Computed values

1. methylated a-SiO₂ representing SiOCH, with surface densities of 2.8 nm⁻² for Si-CH₃ and 1.4 nm⁻² for OH, reaction BuCCH → C6H9* + H* (by C-H scission, opening one of the surface's Si-O bonds; BuCCH = 1-hexyne), 1.45 nm² cell: ωB97M-V//r2SCAN+rVV10 (remark: not checked against measurements; one patch of a glass that a learned potential made; the slab may have a lower form) ΔEr for forming the adsorbed products from the non-interacting reactants, with the surface annealed -0.37 eV
2. an intermediate of the gas-phase ligand exchange Ni(CH2CHCH2)Cp + Al(CH3)3 → Ni(CH2CHCH2)(CH3) + Al(CH3)2Cp, singlet, with both the old and the new bonds: PBE0-D3(BJ)//ωB97X-D3(BJ) (remark: not checked against measurements) H − H(separated reactants) at 298 K -21.1 kJ/mol